DFT results

Compound  Space group  System  Functional  Remark  Result
Ta3Bi7O18  P1  Ta interstitial  HSE06  -  transition level above valence band (+5/+3) 2.87 eV; transition level below conduction band (+5/+3) 0.79 eV; transition level above valence band (+3/+1) 2.91 eV; transition level below conduction band (+3/+1) 0.75 eV
perovskite samarium nickelate(121) surface  Pnma  terminated by 4 O, with O beneath  r²SCAN  -  tensile surface stress averaged over directions 2.2 N/m
Hf3GeO8  I-42m  Nb at the Hf position, 4d site at (0, 0.5, 0.25)  r2SCAN with HSE06 band edges  further charges may be stable  unpaired electrons (charge +1) 0.00; unpaired electrons (charge 0) 1; unpaired electrons (charge -1) 2
In6W0.5Te0.5O12  R-3  random alloy  HSE06  -  calculated band gap with spin-orbit coupling 3.23 eV; calculated gap bowing 0.26 eV
Zr2MgO5(001) surface  Cmcm  MgO-terminated, with O beneath, from the bulk band edges  HSE06  -  ionization energy 6.78 eV
tungsten trioxide  P21/c  Ru interstitial  r2SCAN with HSE06 band edges  further charges may be stable  transition level above valence band (+4/+3) 1.98 eV; transition level below conduction band (+4/+3) 1.11 eV; transition level above valence band (+3/+2) 2.44 eV; transition level below conduction band (+3/+2) 0.65 eV; transition level above valence band (+2/+1) 3.02 eV; transition level below conduction band (+2/+1) 0.06 eV
MgBe2Te3  Cc  Te vacancy, site 4a at 0.36 0.23 0.63, in the growth that favours it most  r2SCAN+rVV10 with HSE06 band edges  further charges may be stable  formation energy with Fermi level at valence band top (charge +2) 0.74 eV; formation energy with Fermi level at valence band top (charge +1) 1.96 eV; formation energy with Fermi level at valence band top (charge 0) 3.31 eV; formation energy with Fermi level at valence band top (charge -1) 5.69 eV; formation energy with Fermi level at valence band top (charge -2) 8.13 eV; formation energy with Fermi level at valence band top (charge -3) 11.29 eV
MgWO6Te  R3  -  r2SCAN+rVV10  -  calculated least direct gap 3.97 eV; calculated band gap with spin-orbit coupling 3.43 eV
CoBO3  R-3c  O vacancy, in equilibrium with the phases into which the crystal would decompose  r2SCAN with HSE06 band edges  -  formation energy with Fermi level in mid gap 3.57 eV
AgCaO2(010) surface  Cmme  AgO-terminated, with CaO beneath  r²SCAN  -  work function 5.64 eV
Zn4CdTe4S  Imm2  missing S atom  r2SCAN+rVV10 with HSE06 band edges  -  emission width at 300 K (hole capture at charge -1) 0.38 eV
Co2AgS4  Fd-3m  neutral missing Co atom, cobalt chemical potential at its upper limit  r²SCAN  ends as S on Co's site beside a vacancy of S  defect formation energy 3.61 eV